Calculated properties

| Compound | Space group | Theory | Remark | avg. Fermi velocity v_F [10⁵ m/s] |
|---|---|---|---|---|
| TlPb3 | Fm-3m | LAK | doubtful | 9.934 |